DFT results

BiTi2Hf2Sb [I4mm] was studied in r2SCAN+SOC, where its theoretical bandgap energy equals 0.0 eV.

Within HSE06, a neutral V_{Ga} center in Ga2RhSr6 [P31m] (27-atom supercell) is found to have an average DOS within approximately ±0.4 eV of the Fermi level of 0.591 states/eV per atom.

A Pb_{Pd} center in delta-Al3Pd2 (doped with 3.57% lead) was studied in r2SCAN, where its average DOS within approximately ±0.4 eV of the Fermi level equals 0.206 states/eV per atom.

Within PBEsol, Al2Fe5 (10-11) [R-3m] (thickness t = 10.2 Å) is found to have a surface energy of 2.8 J m-2.

Within r2SCAN, the (110) surface of TiMnFeCo [F-43m] (8.1 Å film) (remark: doubtful) is found to have a work function Φ of 4.6 eV.

Within MACE-MPA-0+D3(BJ) (machine-learned potential), a Ba_{Cs} center in PtCs2F4Cl2 [I4/mmm] (1 in every 8 substituted) is found to have a substitution energy E_sub of -3.2 eV.

Ni4Cu3 [I4/mmm] was studied in HSE12s, where its theoretical bandgap energy equals 0.0 eV.

Within PBEsol+DMFT, Mn2CrSi (110) [P4/mmm] (thickness t = 7.9 Å) is found to have a largest lasting magnetic moment of any d shell in the paramagnetic regime of 1.023 μ_B, a maximum short-time (τ = 0) d-shell moment of 2.267 μ_B and a mass enhancement factor of 1.798.

The (100) surface of SrPd2InSn [P4/nmm] (9.3 Å film) was studied in HSE06, where its average DOS within approximately ±0.2 eV of the Fermi level equals 0.481 states/eV per atom.

Within PBEsol+U, Y substituting for Am in a sheet of AmOBr (12.5% Y) is found to have a net spin magnetic moment per cell of 42 μ_B and a highest spin moment of any atom of 5.317 μ_B.

Within PBEsol, a neutral V_{Ge} center in Ti5Ge3O [P6_3/mcm] (36-atom supercell, referenced to the pure elements) is found to have a formation enthalpy of 3.5 eV.

Within optB88-vdW, a Tl_{Al} center in AlIn2Zr3 [P4/mmm] (1 in every 4 substituted) is found to have an average DOS within approximately ±0.4 eV of the Fermi level of 0.692 states/eV per atom.

A neutral Ru_{Bi} center in Bi2RuSc6 [P-62m] (27-atom supercell) was studied in r2SCAN, where its mean radial displacement of the defect's first coordination shell (positive outward) equals -0.243 Å and its displacement d_max of the most displaced host atom equals 0.488 Å.

A neutral S-on-Te antisite in Mo2SSe2Te [R3m] (24-atom cell, from the pure elements) was studied in rVV10, where its formation enthalpy equals -1.4 eV.

Within PET-OMat-S+D3(BJ) (machine-learned potential), PbBrI [P-62m] is found to have a volume per atom of 32 A^3/atom.

A neutral Si-on-Ni antisite (next to 8 Ni and 2 Si) in YNi11Si [C2/m] (26-atom cell) was studied in PBEsol, where its mean radial displacement of the defect's first coordination shell (positive outward) equals -0.016 Å and its displacement d_max of the most displaced host atom equals 0.103 Å.